First-principles data

We ran DFT-PBEsol on trigonal CGeSi in #156 and found that its calculated density is 4.448 g/cm³, its mean nearest-neighbour distance is 1.987 Å, its unit-cell edge length a is 3.134 Å, its cell length c is 19.79 Å and its mean C-site bond distance (CN = 4) is 1.894 Å.
We ran DFT-PBEsol on orthorhombic TaAlLi4O6 in #38 (+3% equibiaxial strain in (100)) and found that its maximum first-shell bond length around lithium is 2.205 Å and its strain perpendicular to the (100) plane is -1.500 %.
We ran DFT-PBEsol on wurtzite GaSb and found that its wavenumber of the lowest-lying optical phonon at the Brillouin zone centre (negative if imaginary) is 34.52 cm^-1.
When Pb3Zn3S5Te in P3m1 (on the lattice of Cd3Zn3S5Te) is calculated with DFT-PBE, the calculated minimum direct band gap is 0.873 eV.
We ran MACE-MPA-0 (machine-learned potential) on rhombohedral Zn5MgTe6 in #146 and found that its arithmetic mean of the Voigt and Reuss shear moduli is 18.82 GPa, its Young's modulus (Voigt–Reuss–Hill average) is 49.46 GPa, its single-crystal elastic constant C11 is 71.76 GPa, its single-crystal elastic constant C12 is 35.76 GPa, its single-crystal elastic constant C13 is 26.18 GPa and its single-crystal elastic constant C33 is 79.25 GPa.
When hexagonal GaTe in #194 is calculated with r2SCAN+rVV10, the relative total energy (P-6m2 phase taken as zero) is 0.05 meV/atom.
We ran DFT-PBEsol on alpha-Ge3N4 (-2.25% [1-100] uniaxial strain) and found that its average electron effective mass is 0.26 m0.
We ran DFT-PBE on trigonal CoRh7Ru6 in #156 and found that its electronic density of states near the Fermi level (within about 0.4 eV) is 1.217 states/eV per atom, its spin polarization near the Fermi level is -0.95 % and its largest atomic spin magnetic moment is 1.525 μB.
When orthorhombic WSnO5 in #31 (+1.6% [001] uniaxial strain) is calculated with DFT-PBE, the unit-cell edge length a is 3.795 Å, the unit cell dimension b is 3.882 Å, the cell length c is 13.88 Å, the calculated density is 6.213 g/cm³, the mean nearest-neighbour distance is 1.903 Å and the min. W–1NN distance is 1.794 Å.
We ran DFT-PBEsol on Mg3Zn5S7Se in P3m1 and found that its ΔHf is -1.01 eV/atom.
We ran DFT-PBE on rhombohedral CoFe2 in #155 and found that its electronic density of states near the Fermi level (within about 0.2 eV) is 1.393 states/eV per atom.
We ran DFT-PBE on tetragonal Ti2SrBaO6 in #123 and found that its ΔHf is -3.12 eV/atom.